{"formula": "VNb₂C₂", "sg": "C2/m, no. 12", "xc": "DFT-r2SCAN", "γ of the most easily formed face in its most favorable termination at the carbon-rich extreme [J/m2]": 2.07, "work function of the most stable termination of the lowest-energy facet under the most C-rich conditions [eV]": 3.90}
{"formula": "ScB₂C₂", "sg": "Pbam, no. 55", "case": "rich: C", "xc": "DFT-r2SCAN", "γ of the most easily formed face in its most favorable termination at the carbon-rich extreme [J/m2]": 1.79}